With HSE06, we obtain for SrCaAuSb (F-43m) (uniaxial [100] strain of +1.5%) a lowest optical phonon at the zone centre (negative if imaginary) of 41.29 cm⁻¹.
Calculations on ordered Mg0.25Hg0.5Zn0.25Se (R3m) (uniaxial [0001] strain of +2.4%, laterally clamped) with PBEsol yield a lowest optical phonon at the zone centre (negative if imaginary) of 21.21 cm⁻¹.